clean (110) face of GaSb, neutral O atom on Sb's site, 1.58 nm² surface cell
functional: r2SCAN+rVV10
remark: includes a rearrangement of the surface
average bond length between O in the outermost atomic layer and its host neighbors: 1.97 Å